Calculated properties

HSE06-D3(BJ)//r²SCAN+rVV10 run on model SiOCH: methylated a-SiO2, 2.8 Si-CH3 nm⁻², 1.4 OH nm⁻², reaction [C5H9O2]* + Ru(EtCp)2 → EtCp* + [C5H9O2]Ru(EtCp) (Ru(EtCp)2 = bis(ethylcyclopentadienyl)ruthenium) at a full inhibitor layer of pivalic acid (bound by tBuCOOH + OH* → C5H9O2* + H2O; 0.7 per nm²), 1.45 nm² supercell (remark: not checked against measurements; a higher saddle may lie on the way; from a constrained structure, not a true saddle; one patch of a glass that a learned potential made; the slab may have a lower form) finished: transition-state energy (relative to the separated reactants) = 3.76 eV, activation barrier (from the adsorbed state) = 4.61 eV